| formula | symmetry | case | functional | remark | result |
|---|---|---|---|---|---|
| intermetallic Pu3Sn | #99 | - | PET-OMat-S (machine-learned potential) | doubtful | V/N 24.3 Å^3/atom |
| SnS2 | Fd-3m | - | DFT-PBEsol | - | V/N 23.1 Å^3/atom |
| Cs2CdSi (cesium cadmium silicide) | #63 | - | DFT-HSE06 | - | theoretical smallest valence-to-conduction band gap at the same k-point 0.514 eV; directionally averaged hole effective mass (harmonic mean) 0.563 m₀ |
| C11H15CuCl2N2O2 | #1 | at a pressure of 4 GPa | r²SCAN+D3(BJ) | - | V/N 8.2 Å^3/atom |